Simulation summary

crystal	symmetry	system	theory	remark	ionization potential [eV]
ScOBr	-	Lu substituting for Sc in a sheet, 1 in 8	HSE06	doubtful	8.06
Ga2PAs	Pca21	(100) surface, 10.2 Å film	PBEsol+SOC	-	4.96
ordered In<sub>0.5</sub>Al<sub>0.5</sub>As<sub>0.5</sub>Sb<sub>0.5</sub> (11-20) surface	#160	8.6-Å-thick slab	LDA	-	5.02
BiVO4	Pbcn	(010) surface, 17.8 Å film	HISS	-	8.84
Tl2GeF6	P-3m1	(11-20) surface, 11.6 Å film	r2SCAN	-	7.99
RuSbAs	P21/c	(010) surface, 6.4 Å film	r2SCAN	-	4.97
Sb2Te3	P-3m1	sheet, 2 layers	r²SCAN+D4	-	4.86
Ga6 S2 Se1 Te3	#8	two-dimensional crystal, number of layers: 1	r²SCAN+D3(BJ)	doubtful	5.47
rhombohedral strontium monouranate (11-20) surface	-	5.8-Å-thick slab	HISS	-	5.97
magnesium copper arsenide (MgCuAs)	#186	(11-20)-oriented surface, 4.1-Å-thick slab	r2SCAN	-	4.21
ordered Cd<sub>0.8</sub>Zn<sub>0.2</sub>S (100) surface	#44	8.1-Å-thick slab	PBEsol+D3(BJ)	-	6.06
ordered WSe<sub>0.5</sub>Te<sub>1.5</sub>	#11	two-dimensional crystal, 2 layers thick	r²SCAN+rVV10	-	4.68